DFT results

Calculations on vanadium substituting for iridium in CsCl-type AlIr (1 in 16) with AM05 (remark: doubtful: it includes the strain energy of another functional's geometry) yield a ΔE$_{sub}$ of 1.47 eV.
With DFT (r2SCAN), we obtain for gold substituting for nickel in tetragonal NiPtY$_2$C (P4/mmm, no. 123) (1 in 6) a ΔE$_{sub}$ of 0.93 eV.
Calculations on fluorine substituting for nitrogen (site 1 of 2) in tetragonal Sc$_{10}$Ge$_4$N$_3$ (I4/mmm, no. 139) (1 in 6) with DFT (r2SCAN) yield a ΔE$_{sub}$ of 0.73 eV.
Calculations on cadmium substituting for calcium in cubic Ga$_2$CaO$_4$ (Fd$\bar{3}$m, no. 227) (1 in 4) with DFT (PBEsol) yield a ΔE$_{sub}$ of 3.53 eV.